First-principles data

Y₆Mg₅Bi (Immm) / r2SCAN meta-GGA / interband ε2 at 3 eV 11 / interband ε2 at 5 eV 5.1
Rh₆Ir₂Cu (C2/m) / r2SCAN meta-GGA / interband ε2 at 0.5 eV 277 / interband ε2 at 0.75 eV 192 / interband ε2 at 1 eV 119 / interband ε2 at 1.25 eV 76 / interband ε2 at 1.5 eV 56 / interband ε2 at 2 eV 33
Ba2IrZn3Sn4 (P-4m2) / r2SCAN meta-GGA / interband ε2 at 0.5 eV 60 / interband ε2 at 0.75 eV 41 / interband ε2 at 1 eV 36 / interband ε2 at 1.25 eV 18 / interband ε2 at 1.5 eV 17 / interband ε2 at 2 eV 17
NbPd12Zn3 (P4/mmm) / r2SCAN meta-GGA / interband ε2 at 3 eV 16 / interband ε2 at 5 eV 5.7
CaNiRhSi₂ (I-4m2) / r2SCAN meta-GGA / interband ε2 at 3 eV 10 / interband ε2 at 5 eV 4.7
Ca3Ga4Ge2 (C2/m) / r2SCAN meta-GGA / interband ε2 at 3 eV 16 / interband ε2 at 5 eV 6.9
YMg₂Zn (F-43m) / r2SCAN meta-GGA / interband ε2 at 3 eV 17 / interband ε2 at 5 eV 4.4
Ti₂V₂In (I4/mmm) / r2SCAN meta-GGA / interband ε2 at 3 eV 19 / interband ε2 at 5 eV 9.4
Ta₃Nb₂W (P2₁/m) / r2SCAN meta-GGA / interband ε2 at 0.5 eV 90 / interband ε2 at 0.75 eV 33 / interband ε2 at 1 eV 15 / interband ε2 at 1.25 eV 12 / interband ε2 at 1.5 eV 12 / interband ε2 at 2 eV 15
LaAu₅Ga₂Sn (P4/mmm) / r2SCAN meta-GGA / interband ε2 at 3 eV 15 / interband ε2 at 5 eV 5.6
Ca₆PtAu₅ (Cmmm) / r2SCAN meta-GGA / interband ε2 at 0.5 eV 6.0 / interband ε2 at 0.75 eV 1.8 / interband ε2 at 1 eV 2.0 / interband ε2 at 1.25 eV 2.5 / interband ε2 at 1.5 eV 3.8 / interband ε2 at 2 eV 9.9
FeNiAl₂ (P4/mmm) / r2SCAN meta-GGA / interband ε2 at 0.5 eV 40 / interband ε2 at 0.75 eV 30 / interband ε2 at 1 eV 26 / interband ε2 at 1.25 eV 24 / interband ε2 at 1.5 eV 23 / interband ε2 at 2 eV 18
MnCo₂NiN (P4/mmm) / r2SCAN meta-GGA / interband ε2 at 0.5 eV 41 / interband ε2 at 0.75 eV 41 / interband ε2 at 1 eV 30 / interband ε2 at 1.25 eV 23 / interband ε2 at 1.5 eV 18 / interband ε2 at 2 eV 22
Cu₃Au₅ (Cmmm) / r2SCAN meta-GGA / interband ε2 at 3 eV 7.8 / interband ε2 at 5 eV 4.9
Cu₅Al (C2/m) / r2SCAN meta-GGA / interband ε2 at 0.5 eV 64 / interband ε2 at 0.75 eV 17 / interband ε2 at 1 eV 7.0 / interband ε2 at 1.25 eV 3.9 / interband ε2 at 1.5 eV 2.8 / interband ε2 at 2 eV 2.5
SrCa₈Ir₂ (C2/m) / r2SCAN meta-GGA / interband ε2 at 0.5 eV 72 / interband ε2 at 0.75 eV 43 / interband ε2 at 1 eV 29 / interband ε2 at 1.25 eV 17 / interband ε2 at 1.5 eV 12 / interband ε2 at 2 eV 8.7
EuMgPd (Pnma) / r2SCAN meta-GGA / interband ε2 at 3 eV 8.2 / interband ε2 at 5 eV 3.6
ZrZnGe (I4/mmm) / r2SCAN meta-GGA / interband ε2 at 0.5 eV 32 / interband ε2 at 0.75 eV 24 / interband ε2 at 1 eV 23 / interband ε2 at 1.25 eV 23 / interband ε2 at 1.5 eV 21 / interband ε2 at 2 eV 17
Y2Pd4P3 (I-4m2) / r2SCAN meta-GGA / interband ε2 at 0.5 eV 6.1 / interband ε2 at 0.75 eV 22 / interband ε2 at 1 eV 31 / interband ε2 at 1.25 eV 30 / interband ε2 at 1.5 eV 21 / interband ε2 at 2 eV 15
SrMg₃In₄ (P4/mmm) / r2SCAN meta-GGA / interband ε2 at 3 eV 8.1 / interband ε2 at 5 eV 2.5
Mg₄AgAl (I422) / r2SCAN meta-GGA / interband ε2 at 0.5 eV 136 / interband ε2 at 0.75 eV 70 / interband ε2 at 1 eV 65 / interband ε2 at 1.25 eV 47 / interband ε2 at 1.5 eV 29 / interband ε2 at 2 eV 15
Ba₂Ga₂Ge (C2/m) / r2SCAN meta-GGA / interband ε2 at 0.5 eV 27 / interband ε2 at 0.75 eV 18 / interband ε2 at 1 eV 17 / interband ε2 at 1.25 eV 18 / interband ε2 at 1.5 eV 16 / interband ε2 at 2 eV 15
CsCl-type LaZn / r2SCAN meta-GGA / interband ε2 at 0.5 eV 29 / interband ε2 at 0.75 eV 23 / interband ε2 at 1 eV 28 / interband ε2 at 1.25 eV 34 / interband ε2 at 1.5 eV 31 / interband ε2 at 2 eV 21
HfNbMn (I4mm) / r2SCAN meta-GGA / interband ε2 at 3 eV 25 / interband ε2 at 5 eV 12
NpSi₂ (I4₁/amd) / r2SCAN meta-GGA / interband ε2 at 3 eV 15 / interband ε2 at 5 eV 11
B11 TiAg / r2SCAN meta-GGA / interband ε2 at 3 eV 15 / interband ε2 at 5 eV 8.9
Ba₂Pt₄Ga₃Si (P-4m2) / r2SCAN meta-GGA / interband ε2 at 3 eV 7.9 / interband ε2 at 5 eV 5.9
W₂RhPt (P4/mmm) / r2SCAN meta-GGA / interband ε2 at 0.5 eV 28 / interband ε2 at 0.75 eV 31 / interband ε2 at 1 eV 32 / interband ε2 at 1.25 eV 35 / interband ε2 at 1.5 eV 38 / interband ε2 at 2 eV 36
La5Cu2Zn5 (C2/m) / r2SCAN meta-GGA / interband ε2 at 3 eV 7.2 / interband ε2 at 5 eV 6.8
Mg₆CuIn₂ (P-62m) / r2SCAN meta-GGA / interband ε2 at 3 eV 7.6 / interband ε2 at 5 eV 1.6
Ba₂Pd₃ZnGe₄ (P-4m2) / r2SCAN meta-GGA / interband ε2 at 0.5 eV 65 / interband ε2 at 0.75 eV 42 / interband ε2 at 1 eV 26 / interband ε2 at 1.25 eV 19 / interband ε2 at 1.5 eV 20 / interband ε2 at 2 eV 12
Hf₅ZrRu₄ (P4/mmm) / r2SCAN meta-GGA / interband ε2 at 0.5 eV 61 / interband ε2 at 0.75 eV 39 / interband ε2 at 1 eV 36 / interband ε2 at 1.25 eV 30 / interband ε2 at 1.5 eV 27 / interband ε2 at 2 eV 23